First-principles data

[PBEsol+D3(BJ)] In2S2Se (C2), (100) surface, 9.9 Å film: electron affinity χ = 5.02 eV
[rSCAN] matlockite-type barium hydride chloride, (1 0 0) surface, film thickness 8.8 Å: electron affinity χ = 1.11 eV
[HSE06@PBE] alpha-quartz-type carbon dioxide, (0001) surface, film thickness 4.6 Å: electron affinity χ = 2.99 eV
[HSE06] low cristobalite (silica), (0 0 1) surface, film thickness 5.2 Å: electron affinity χ = 3.94 eV; vs experimental value: SiO2 (amorphous): electron affinity 0.9 eV (298 K)
[PBE0@PBE] GaAl2In3P3As3 (No. 8), (0 1 0) surface, film thickness 6.1 Å: electron affinity χ = 4.23 eV
[HSEsol] BN, sheet: electron affinity χ = 1.02 eV
[HSE06@PBE] GaInTe5 (No. 82), (1 0 0) surface, film thickness 7.9 Å: electron affinity χ = 3.83 eV
[PBE] Al2Ga2InAs5 (No. 160), (11-20) surface, film thickness 8.1 Å: electron affinity χ = 4.03 eV